First-principles data

Task: estimate the r²SCAN on HSE06 geometries result for a Ca–F defect pair (Ca_Zr–F_O) in baddeleyite (ZrO2) (charge 0, spin 1/2, on the O site with 3 Zr at a mean 2.09 Å, about C1 symmetry, nucleus: Zr with 7 O at 2.04 to 2.35 Å, 2.06 Å from the atom with the most spin) (remark: this charge is never the stable one; the isotropic part is numerically unsure by about 3 MHz; the isotropic part lacks core polarization; in a test radical the isotropic part was over 25% off the all-electron value).
Answer: isotropic ⁹¹Zr hyperfine coupling a 13.4 MHz